1. cubic LiAuSb in No. 216, +1.5% uniaxial strain along [110]: LDA volume per atom 20.5 Å3/atom
2. cubic BaSrZrSnO6 in No. 216, +2.4% biaxial strain in the (001) plane: SevenNet-l3i5+D3(BJ) (machine-learned potential) volume per atom 14.9 Å3/atom
3. monoclinic Al2Ga2P3As in No. 6, +0.8% uniaxial strain along [100]: PBE volume per atom 21.9 Å3/atom
4. tetragonal B2S2Te in No. 109, -2.4% uniaxial strain along [110]: PBE volume per atom 16.9 Å3/atom